First-principles data

crystal & case & functional & remark & segregation energy from an interstitial site in bulk Si (negative if bound) (most stable site) [eV] \\
\hline
interstitial H at the Σ5 (210)[001] symmetric tilt grain boundary in diamond-cubic Si & charge 0, one solute atom per 0.99 nm² & HSE06 & not checked against measurements & -0.42 \\